Simulation summary

* MnRu (Pm-3m, No. 221): r2SCAN meta-GGA density 9.66 g/cm³, energy above competing phases -21 meV/atom, cohesive energy 4.88 eV/atom, states at Fermi level 0.48 per eV per atom
* Hf2Nb5Pt (P4/mmm, No. 123): r2SCAN meta-GGA density 11.46 g/cm³, energy above competing phases 6 meV/atom, cohesive energy 6.63 eV/atom, states at Fermi level 1.03 per eV per atom